r2SCAN gives a neutral palladium vacancy (11-fold site) in Pd₅AgSn₃ (space group P6₃/mcm) (supercell size: 36 atoms) an average outward breathing displacement of the defect's nearest neighbours of -0.071 Å and a maximum atomic displacement in the host lattice of 0.241 Å.
PBEsol predicts that the (001) surface plane of lunar caustic (AgNO₃) (space group P2₁2₁2) (15.3 Å thin film) has an E_vac − E_CBM of 4.44 eV.